Calculated properties

Compound, Symmetry, System, Method, Remark, Result
elementary step MoBr₄* → MoBr₃* + Br* on C₂H₅-covered Mo(110) with 3.6 preadsorbed C₂H₅ per nm², -, 1.12 nm² cell, rev-vdW-DF2, the saddle has no imaginary mode on a rigid slab; an earlier saddle may be higher; further bonds break past the saddle, "Mo–Br distance in the transition state, breaking bond 3.42 Å; net Bader charge on the adsorbate in the activated complex -1.58 e; zero-point energy correction to the forward activation energy -0.01 eV"
NH* → H* + N* on the Si-terminated HfSi(210) surface (b < c < a setting), -, -, RPBE//rev-vdW-DF2, not checked against measurements, ΔE of reaction with adsorbates at infinite separation 0.45 eV
monoclinic HfO₂, "P2₁/c, monoclinic", "Ta_Hf-Nᵢ complex, charge +1, spin 1/2, about C1 symmetry, nucleus: O with 2 Hf at 2.07 Å and 1 Ta at 2.09 Å, 2.61 Å from the atom with the most spin", r²SCAN on HSE06 geometries, this charge is never the stable one; in a test radical the isotropic part was over 25% off the all-electron value, ¹⁷O isotropic hyperfine coupling constant -9.23 MHz; anisotropic part b of the ¹⁷O hyperfine interaction (A∥ = a_iso + 2b) -5.18 MHz
niobium nitride NbN, "Fm-3m, cubic", "under a constant hydrostatic pressure of 8 GPa, in tension along [111], other stresses relaxed, stress and strain counted from the hydrostatic state", r²SCAN, "in r2SCAN the structure is unstable, or nearly so, even before it's strained", relative change in volume ΔV/V0 under 11.2% tensile strain 2.0 %; relative change in volume ΔV/V0 under 12.5% tensile strain 2.2 %; relative change in volume ΔV/V0 under 15% tensile strain 2.8 %; relative change in volume ΔV/V0 under 17.5% tensile strain 3.5 %; relative change in volume ΔV/V0 under 20% tensile strain 4.5 %; relative change in volume ΔV/V0 under 22.5% tensile strain 5.7 %
"N₂H₄-based thermal ALD of ruthenium from [Ru(η⁵-2,4-Me2C5H5)2] on Ru(0001)", -, "doses: 10 Pa for 2 s then 100 Pa for 10 s, with 5 s purges, dmpd: 2,4-dimethylpentadienyl", a mean-field microkinetic model on r²SCAN+rVV10//rev-vdW-DF2 (worse than guessing on published processes), "this model missed its lab check; the model has no sink for the precursor's carbon, so any that stays limits growth", "ALD window lower temperature limit, 50–400 °C scan 375 °C"
"bare TiN(111), ending in Ti", -, "etch step CH3F(g) → CH3 (on 3 Ti) + F (on 3 Ti) (CH3F breaking its C-F bond), 0.93 nm² cell", rev-vdW-DF2//r²SCAN+rVV10, not checked against measurements; its electronic state is in doubt; r2SCAN+rVV10's magnetism here may be an artefact, energy barrier from the adsorbed state 0.17 eV; transition-state energy vs. reactants at infinite separation -0.25 eV; activation barrier in the reverse direction 4.25 eV
tungsten silicide WSi₂, "I4/mmm, tetragonal", "Ca_Si center, rich limits set by the pure elements or spontaneous vacancies, ignoring other compounds", PBEsol on r²SCAN geometries, not checked against measurements; may not be converged with the cell's size, "Ca impurity formation energy in the W-rich limit, referenced to bulk Ca 3.18 eV; Ca impurity formation energy in the Si-rich limit, referenced to bulk Ca 3.85 eV"
GeSe (amorphous), -, "reaction Ge-Se + CH3OH → Ge-OCH3 + H-Se of one molecule with one Ge-Se bond, at one 2.42 Å bond picked as typical, with the attacked Ge bonded to 3 Se and 1 Ge, and the leaving Se to 2 Ge at an angle of 93° to the bond", r²SCAN+rVV10, "barely checked against measurements; a learned potential made the glass; probably about 0.2 eV too low, to judge by coupled cluster on molecules; leaves out any barrier to the bond's final parting; a higher saddle may lie on the way", energy of the activated complex relative to the free gas and the bare glass 2.61 eV; ΔE‡ relative to the molecule's lowest minimum beside the bond 1.58 eV
"the aqueous conversion of [Ta(C9H6NO)(OH)4] (distorted octahedral, singlet, ligand bound by 1 phenolic O and 1 ring N) to [Ta(C9H7NO)(OH)5] (octahedral, singlet, ligand bound by 1 phenolic O, protonated at ring N)", -, "balanced by liquid water; ligand, in any protonation state: 8-hydroxyquinolinate", LC-ωPBE-D3(BJ)/SMD//B3LYP-D4 with no outer waters, not checked against measurements, standard ΔG at 25 °C 29.0 kJ/mol
SiO₂ on polar-face GaN, -, added O atom (bonded to 1 H at 0.97 Å and 2 Ga at 1.99 to 2.01 Å; 0.6 Å into the amorphous SiO2 from the interface at the Ga face (0001) of GaN) at a Ga dangling bond (backed by three N) with added OH (charge 0; 0.4 Å into the amorphous SiO2 from the interface at the Ga face (0001) of GaN) in a stack, r²SCAN ΔSCF on HSE06 geometries, atoms' shifts narrowly missed their lab check; one small model of the interface, ΔEB(O 1s) referenced to the average line position inside the a-SiO₂ layer without the defect -0.20 eV
Rh-Al compound RhAl, "Pm-3m, cubic", Cr_Al center, RPBE on r²SCAN geometries, not checked against measurements, dissolution energy of Cr with elemental bulk Cr and Al as reference states 1.88 eV
zinc oxide ZnO, -, "Al_Zn-Cu_Zn complex, charge +1, spin 1/2, about Cs symmetry, nucleus: Al with 4 O at 1.77 to 1.79 Å, part of the defect, 3.28 Å from the atom with the most spin", DD-PBE0 on HSE06 geometries, the isotropic part lacks core polarization, ²⁷Al Fermi contact coupling A_iso -0.23 MHz; b(²⁷Al) = (A∥ − A_iso)/2 0.55 MHz
O vacancy in amorphous In–Ge–O with a cation ratio In:Ge of 5:1, -, "mean over sites, Fermi level at the conduction band minimum, against ½O2", HSE06 (relaxed in HSE06), "a learned potential made the glass; not checked against measurements; some of its traps are shallow in r2SCAN, and may ionise in a larger cell; at some sites another trap is over 1 eV lower", ΔEf (charge 0) 3.03 eV
"trimethylsilylated α-cristobalite SiO₂(101) (2.4 OSiMe3/nm², 2.4 OH/nm²)", -, "C atom (in a molecule with no bond to the surface; bonded to 2 H, N and C; one of 4 alike) of intact adsorbed Zr(NEtMe)4, coverage 0.61 per nm²", r²SCAN on r²SCAN+rVV10 geometries, one of several forms of this termination, "C Bader charge (ground state) 0.45 e; Bader charge of C with the core hole (hole charge included) -0.71 e; ΔN_Bader of the adsorbate (core-hole state minus ground state, overestimates charge transfer) 0.04; initial-state C 1s CLS range over like atoms (max − min) 0.14 eV"
GaP (F-43m) with 6.25% of the Ga atoms replaced by Zn (1.5×10²¹ cm⁻³), -, "periodic array of neutral dopants, at the undoped r2SCAN lattice, no spin-orbit coupling", LAK on r²SCAN geometries, the same calculation in HSE06 missed its lab check, "calculated bandgap shift upon doping, measured between the host-like band edges -0.031 eV"
a single Zn adatom on bare β-Mo2N(001), -, -, RPBE, the same calculation in r2SCAN+rVV10 missed its lab check on barriers, "ΔE_hop, easy direction 0.450 eV; hopping barrier in the direction with the second-lowest diffusion barrier 0.479 eV"